{"compound": "EuNiGe3", "space_group": "I4mm", "system": "neutral interstitial xenon (Xe_i), 25-site supercell", "method": "PBEsol", "maximum change in position of a host atom [Å]": 2.900}
{"compound": "La2TiIr4Ge3", "space_group": "P-4m2", "system": "neutral H interstitial, 30-atom cell", "method": "r2SCAN", "maximum change in position of a host atom [Å]": 0.113}
{"compound": "Ti4AlAsN2", "space_group": "P-6m2", "system": "neutral interstitial aluminum (Al_i), 32-site supercell", "method": "r2SCAN", "maximum change in position of a host atom [Å]": 0.856}
{"compound": "CaLa9Y2", "space_group": "P4/mmm", "system": "neutral interstitial yttrium (Y_i), 24-site supercell", "method": "r2SCAN", "maximum change in position of a host atom [Å]": 2.167}
{"compound": "La3MnGaS7", "space_group": "P63", "system": "neutral interstitial hydrogen (H_i), 24-site supercell", "method": "r2SCAN", "remark": "not the ground state", "maximum change in position of a host atom [Å]": 0.202}
{"compound": "SrBi2HfO6", "space_group": "R3", "system": "neutral interstitial oxygen (O_i), 30-site supercell", "method": "r2SCAN", "maximum change in position of a host atom [Å]": 1.105}
{"compound": "Ca3STe2", "space_group": "P-3m1", "system": "neutral Ca interstitial, 24-atom cell", "method": "PBEsol", "maximum change in position of a host atom [Å]": 0.432}
{"compound": "Rb2Cd2OSe2", "space_group": "C2/m", "system": "neutral rubidium vacancy (V_Rb), 28-site supercell", "method": "r2SCAN", "maximum change in position of a host atom [Å]": 0.317}
{"compound": "ordered Cd0.5Zn0.5Se0.25Te0.75", "space_group": "Pm", "system": "neutral interstitial oxygen (O_i), 32-site supercell", "method": "r2SCAN", "maximum change in position of a host atom [Å]": 0.559}
{"compound": "Si5C7", "space_group": "Pm", "system": "neutral carbon vacancy (V_C) (site 5 of 7), 24-site supercell", "method": "r2SCAN", "maximum change in position of a host atom [Å]": 0.394}
{"compound": "Fe3Co7Pd2", "space_group": "Pmmm", "system": "neutral interstitial hydrogen (H_i), 36-site supercell", "method": "r2SCAN", "maximum change in position of a host atom [Å]": 0.058}
{"compound": "LaPtAlSi2", "space_group": "I4mm", "system": "neutral interstitial lanthanum (La_i), 45-site supercell", "method": "r2SCAN", "maximum change in position of a host atom [Å]": 2.464}